Ni₃PtSi₄ (R3, No. 146) / GGA-PBEsol / volume per atom 12.1 Å³/atom